DFT results

Crystal & Space group & Method & Result \\
\hline
ReSnF$_{6}$ & Fm$\bar{3}$m & r2SCAN & average Bader charge of Sn 1.78 e; average Bader charge of Re 2.56 e; average Bader charge of F -0.72 e \\
Cs2Ce2PuS6 & C2/m & r²SCAN+rVV10 & average Bader charge of Cs 0.82 e; average Bader charge of Ce 1.95 e; average Bader charge of Pu 1.87 e; average Bader charge of S -1.23 e \\
Zr3NiS & Pnma & r2SCAN & average Bader charge of Zr 1.16 e; average Bader charge of Ni -1.85 e; average Bader charge of S -1.65 e \\
Ga$_{2}$CuSr$_{3}$ & Pnma & r2SCAN & average Bader charge of Sr 1.26 e; average Bader charge of Cu -0.86 e; average Bader charge of Ga -1.46 e \\
KGe2Cl6 & C2/m & r²SCAN+rVV10 & average Bader charge of K 0.87 e; average Bader charge of Ge 1.31 e; average Bader charge of Cl -0.58 e \\
Lu$_{2}$Ge$_{2}$O$_{7}$ & P$\bar{1}$ & r2SCAN & average Bader charge of Lu 2.28 e; average Bader charge of Ge 2.46 e; average Bader charge of O -1.35 e \\
CsRbB$_{2}$F$_{8}$ & R$\bar{3}$m & r2SCAN & average Bader charge of Cs 0.96 e; average Bader charge of Rb 0.94 e; average Bader charge of B 2.52 e; average Bader charge of F -0.87 e \\
BaSrMg10 & Pmmm & r2SCAN & average Bader charge of Ba 1.05 e; average Bader charge of Sr 1.28 e; average Bader charge of Mg -0.23 e \\
Bi$_{2}$Sr$_{3}$ & R$\bar{3}$c & r²SCAN+rVV10 & average Bader charge of Sr 1.39 e; average Bader charge of Bi -2.09 e \\
Sn$_{3}$CoLa & Cmmm & r2SCAN & average Bader charge of La 1.45 e; average Bader charge of Co -0.53 e; average Bader charge of Sn -0.31 e \\
Ir$_{9}$HfSc$_{2}$ & P4/mmm & r2SCAN & average Bader charge of Sc 1.64 e; average Bader charge of Hf 1.90 e; average Bader charge of Ir -0.58 e \\
SrMgZnIn2 & I4mm & r2SCAN & average Bader charge of Sr 1.34 e; average Bader charge of Mg 1.21 e; average Bader charge of Zn -0.98 e; average Bader charge of In -0.79 e \\
Cu$_{4}$LaSr$_{2}$O$_{8}$ & Cmmm & r2SCAN & average Bader charge of Sr 1.63 e; average Bader charge of La 2.09 e; average Bader charge of Cu 1.11 e; average Bader charge of O -1.22 e \\
ZrCuSn & Pnma & r2SCAN & average Bader charge of Zr 1.35 e; average Bader charge of Cu -0.56 e; average Bader charge of Sn -0.78 e \\
Ga$_{2}$La$_{2}$Se & R$\bar{3}$m & r²SCAN+rVV10 & average Bader charge of La 1.52 e; average Bader charge of Ga -0.81 e; average Bader charge of Se -1.41 e \\
Ag$_{5}$Pd$_{5}$Ba$_{2}$ & Pmmm & r2SCAN & average Bader charge of Ba 1.34 e; average Bader charge of Pd -0.41 e; average Bader charge of Ag -0.13 e \\
MoLa$_{2}$C$_{2}$ & Pnma & r2SCAN & average Bader charge of La 1.45 e; average Bader charge of Mo 0.54 e; average Bader charge of C -1.72 e \\
MgTlRbCl$_{4}$ & P2$_{1}$/m & r²SCAN+rVV10 & average Bader charge of Rb 0.88 e; average Bader charge of Tl 0.75 e; average Bader charge of Mg 1.71 e; average Bader charge of Cl -0.83 e \\
Sc12IrIn3 & P4/mmm & r2SCAN & average Bader charge of Sc 0.94 e; average Bader charge of Ir -3.53 e; average Bader charge of In -2.38 e \\
FeSc$_{6}$Te$_{2}$ & P$\bar{6}$2m & r2SCAN & average Bader charge of Sc 1.18 e; average Bader charge of Fe -3.38 e; average Bader charge of Te -1.86 e \\
FeAg$_{2}$GeS$_{4}$ & I$\bar{4}$ & r2SCAN & average Bader charge of Ag 0.45 e; average Bader charge of Fe 1.08 e; average Bader charge of Ge 1.38 e; average Bader charge of S -0.84 e \\
Zn$_{2}$Cu$_{2}$BaAs$_{3}$ & Cmcm & r2SCAN & average Bader charge of Ba 1.34 e; average Bader charge of Cu 0.18 e; average Bader charge of Zn 0.49 e; average Bader charge of As -0.89 e \\
CsSb(AsO4)2 & P-3 & r2SCAN & average Bader charge of Cs 0.92 e; average Bader charge of Sb 3.20 e; average Bader charge of As 2.85 e; average Bader charge of O -1.23 e \\
Ir$_{2}$V$_{3}$Ta$_{3}$ & R32 & r2SCAN & average Bader charge of Ta 0.75 e; average Bader charge of V 0.84 e; average Bader charge of Ir -2.37 e \\
CoNaCsBr$_{4}$ & P2$_{1}$/m & r²SCAN+U+rVV10 & average Bader charge of Cs 0.86 e; average Bader charge of Na 0.89 e; average Bader charge of Co 1.06 e; average Bader charge of Br -0.70 e \\
Pt2Au7 & P-62m & r2SCAN & average Bader charge of Pt -0.11 e; average Bader charge of Au 0.03 e \\
AlTbTeO$_{6}$ & P312 & r2SCAN & average Bader charge of Tb 2.34 e; average Bader charge of Al 2.59 e; average Bader charge of Te 3.47 e; average Bader charge of O -1.40 e \\
RuY$_{3}$B$_{7}$ & Cmcm & r2SCAN & average Bader charge of Y 1.66 e; average Bader charge of Ru -0.01 e; average Bader charge of B -0.71 e \\
Zn$_{9}$Pd$_{2}$Ca & P6/mmm & r2SCAN & average Bader charge of Ca 1.26 e; average Bader charge of Pd -0.69 e; average Bader charge of Zn 0.01 e \\
C$_{8}$H$_{24}$N$_{2}$O$_{4}$S & P4$_{2}$/nmc & r²SCAN+rVV10 & average Bader charge of C 0.20 e; average Bader charge of H 0.09 e; average Bader charge of O -1.45 e; average Bader charge of N -1.04 e; average Bader charge of S 4.03 e \\
Np$_{2}$TlRb$_{3}$Se$_{6}$ & C2/m & r²SCAN+rVV10 & average Bader charge of Rb 0.79 e; average Bader charge of Tl 0.50 e; average Bader charge of Np 1.90 e; average Bader charge of Se -1.12 e \\
K2Li2NpS4 & C2/m & r2SCAN & average Bader charge of K 0.83 e; average Bader charge of Li 0.87 e; average Bader charge of Np 2.04 e; average Bader charge of S -1.36 e \\